Computed values

r2SCAN run on ordered TiGe0.5Si1.5 (C2221, orthorhombic) finished: density = 4.84 g/cm^3, energy relative to the most stable decomposition products = 65 meV per atom, E_coh per atom = 5.01 eV atom⁻¹, electronic density of states at the Fermi level N(E_F) = 0.36 per eV per atom
r2SCAN run on InAl3N4 (P21) finished: density = 4.54 g/cm^3, energy relative to the most stable decomposition products = 35 meV per atom, E_coh per atom = 5.25 eV atom⁻¹
r2SCAN run on C2Ni2Sr (Pbam, orthorhombic) finished: density = 4.96 g/cm^3, energy relative to the most stable decomposition products = 108 meV per atom, E_coh per atom = 5.31 eV atom⁻¹, electronic density of states at the Fermi level N(E_F) = 0.22 per eV per atom
r²SCAN+U run on Ac2AlFeO6 (P4/mbm, tetragonal) finished: calculated lowest direct bandgap = 2.70 eV
r2SCAN run on K4FeTe3 (P-6m2) finished: density = 2.64 g/cm^3, energy relative to the most stable decomposition products = 122 meV per atom, E_coh per atom = 2.73 eV atom⁻¹
r²SCAN with spin-orbit coupling in second variation run on Al2B2Co3 (Cmmm, orthorhombic) finished: r2SCAN m_orb at the site with the largest local moment = 0.025 μB
HSE06 run on I6Na2Te (P-31m, trigonal) finished: calculated lowest direct bandgap = 2.39 eV, calculated electronic band gap E_g with SOC included = 1.66 eV
r2SCAN run on AgH4Pd3 (Fm-3m, cubic) finished: modulus of elasticity in shear = 20 GPa, elastic modulus = 57 GPa
r²SCAN+rVV10 run on In2MoRuSe6 (R-3m, rhombohedral) finished: volume per atom = 23.2 Å³/atom
r2SCAN run on Be7C2N2 (R3m, rhombohedral) finished: bulk elastic modulus = 203 GPa
r²SCAN+rVV10 run on NiSe6SnY2 (P1, triclinic) finished: volume per atom = 25.7 Å³/atom
r2SCAN run on H11N30ReSi18 (P1, triclinic) finished: energy relative to the most stable decomposition products = 77 meV per atom